Calculated properties

| Formula | Space group | Case | Theory | Theoretical minimum direct band gap [eV] |
|---|---|---|---|---|
| In3Al2GaN6 | Cm, No. 8 | (0 1 0) surface plane, d_slab = 5.0 Å | r2SCAN meta-GGA | 0.858 |